At the HSE06 level, the Mn1 Ni5(100) surface (Cmmm) (film thickness 5.2 Å) shows a density of states within about 0.2 eV of the Fermi level of 0.141 states/eV per atom, a spin polarisation near the Fermi level of 37.81 % and a largest spin moment on one atom of 4.245 μB.